| crystal | space group | theory | change in relaxed volume from rev-vdW-DF2's [%] |
|---|---|---|---|
| hcp Ru | P63/mmc | r²SCAN+rVV10 | -1.6 |
| black elemental phosphorus | #64 | optB88-vdW | 4.4 |
| Rh (elemental rhodium) | #225 | r²SCAN+rVV10 | -1.8 |
| Pd | Fm-3m | r²SCAN+rVV10 | -1.6 |
| D022 Al3Ta | I4/mmm | RPBE | 2.7 |
| alpha-elemental boron | #166 | RPBE | 2.2 |
| orthorhombic platinum monosilicide | - | r²SCAN+rVV10 | -2.3 |
| hexagonal close-packed zirconium | - | RPBE | 4.6 |
| C40 tantalum disilicide | - | RPBE | 1.8 |
| diamond cubic elemental silicon | #227 | optB88-vdW | 0.5 |
| body-centered cubic molybdenum | - | r²SCAN+rVV10 | -0.4 |
| hcp hafnium metal | #194 | optB88-vdW | 0.7 |